Formula & Space group & Case & Method & Result \\
\hline
Co₄CuAl₃ & #166 & - & BLYP & density of states within about 0.2 eV of the Fermi level 0.667 states/eV per atom \\
CoPt3Fe12 & P4/mmm & - & DFT-PBEsol & density 11.20 g/cm³; mean distance to the nearest neighbour 2.495 Å; lattice constant a 3.991 Å; lattice constant c 12.23 Å; mean distance from the Fe site to its 12 nearest neighbours 2.616 Å \\
LaPt3B & P4mm & - & DFT-PBEsol & elastic constant C33 268.9 GPa; elastic constant C44 60.01 GPa; Poisson's ratio (Hill average) 0.338; longitudinal speed of sound in a polycrystal 4.302 km/s; transverse speed of sound in a polycrystal 2.127 km/s; elastic Debye temperature 280.0 K \\
PuIn₂ & #227 & - & WC & net magnetic moment 1.96 μB/atom \\
TaRuPt₄ & #216 & - & DFT-PBEsol & spin polarisation near the Fermi level 4.35 %; shear modulus (Hill average) 119.7 GPa; Young's modulus (Hill average) 313.4 GPa; elastic constant C11 408.9 GPa; elastic constant C12 205.6 GPa; elastic constant C44 133.5 GPa \\
La₂Cu₂S₅ & #84 & - & DFT-r2SCAN & formation energy -1.44 eV/atom \\
Hf₄AlC₂Se & #187 & +1.5% biaxial strain in the (0001) plane & PET-MAD-S 1.6 (machine-learned potential) & volume 16.4 Å³/atom \\
Fe₂Rh₅Cu & #139 & - & PET-OMat-S (machine-learned potential) & volume 13.5 Å³/atom \\